## low-density amorphous InGaZnO4 (5.53 g/cm³), metal with a share of the trapped electrons at an O vacancy (charge 0)
r²SCAN results
remark: such values missed their lab check; a learned potential made the glass; some sites may ionize in a larger cell
average absolute value of e²qQ/h (C_Q) for ⁶⁷Zn at 11 such sites occupied by zinc: 30.7 MHz
smallest absolute ⁶⁷Zn NQCC (C_Q) of 11 sites with Zn in that position: 7.3 MHz
upper end of the range of ⁶⁷Zn C_Q magnitudes across 11 sites occupied by zinc: 47.6 MHz
⁶⁷Zn C_Q magnitude std. dev. (1σ, 11 Zn sites): 14.4 MHz
size of the quadrupole coupling C_Q of ⁶⁷Zn (mean over the 5 sites where it's bonded to 2 O): 41.7 MHz
size of the quadrupole coupling C_Q of ⁶⁷Zn (mean over the 6 sites where it's bonded to 3 O): 21.6 MHz